Calculated properties

orthorhombic Pd-In-Ga compound Pd₆In₅Ga in Cmmm by r²SCAN → shear modulus μ 33.1 GPa, Young's modulus E 91.6 GPa, Poisson's ratio ν 0.38, volumetric mass density 10.4 g/cm³, K 130 GPa, A^U 1.2
monoclinic cobalt gallium fluoride CoGa₂F₉ in C2/m by r2SCAN+U → shear modulus μ 54.9 GPa, Young's modulus E 141 GPa, Poisson's ratio ν 0.29, volumetric mass density 3.80 g/cm³, K 111 GPa, A^U 2.8
monoclinic Ta-Mo compound Ta₃Mo₇ in C2/m by r²SCAN → shear modulus μ 109 GPa, Young's modulus E 285 GPa, Poisson's ratio ν 0.31, volumetric mass density 12.4 g/cm³, K 254 GPa, A^U 0.34
trigonal titanium manganese gallium carbide TiMn₃Ga₂C₂ in P3m1 by r²SCAN → shear modulus μ 103 GPa, Young's modulus E 254 GPa, Poisson's ratio ν 0.24, volumetric mass density 6.61 g/cm³, K 160 GPa, A^U 0.02
Gd2Pd2In in P4/mbm by r²SCAN → shear modulus μ 34.4 GPa, Young's modulus E 91.4 GPa, Poisson's ratio ν 0.33, volumetric mass density 9.50 g/cm³, K 89.3 GPa, A^U 0.33
tetragonal Ta-Nb-Ir compound TaNb₂Ir in P4₂/mmc by r²SCAN → shear modulus μ 119 GPa, Young's modulus E 307 GPa, Poisson's ratio ν 0.29, volumetric mass density 13.6 g/cm³, K 242 GPa, A^U 0.50
hexagonal Ni₆BAs₂ in P-62m by r²SCAN → shear modulus μ 74.9 GPa, Young's modulus E 200 GPa, Poisson's ratio ν 0.33, volumetric mass density 8.73 g/cm³, K 197 GPa, A^U 0.62
orthorhombic strontium magnesium germanide Sr₃MgGe₂ in Ibam by r²SCAN → shear modulus μ 18.3 GPa, Young's modulus E 45.8 GPa, Poisson's ratio ν 0.25, volumetric mass density 3.81 g/cm³, K 29.5 GPa, A^U 1.4
triclinic C₁₄H₂₀Cl₂N₄O₄ in P-1 by r2SCAN+rVV10 → shear modulus μ 4.6 GPa, Young's modulus E 12.3 GPa, Poisson's ratio ν 0.35, volumetric mass density 1.51 g/cm³, K 11.9 GPa, A^U 12
BaZnMnTe3 in Cmcm by r2SCAN+rVV10 → shear modulus μ 18.4 GPa, Young's modulus E 47.2 GPa, Poisson's ratio ν 0.29, volumetric mass density 5.92 g/cm³, K 36.1 GPa, A^U 0.83
cubic copper tin sulfide Cu₃SnS₄ in P-43m by r²SCAN → shear modulus μ 29.4 GPa, Young's modulus E 78.8 GPa, Poisson's ratio ν 0.34, volumetric mass density 4.73 g/cm³, K 80.9 GPa, A^U 0.99 [lab value: Cu3SnS4 (kuramite, I-42m): density 4.56 g/cm³ (calculated from cell, X-ray)]
orthorhombic cesium tetrafluoroberyllate in Pnma by r²SCAN → shear modulus μ 13.0 GPa, Young's modulus E 33.9 GPa, Poisson's ratio ν 0.30, volumetric mass density 4.36 g/cm³, K 28.5 GPa, A^U 0.10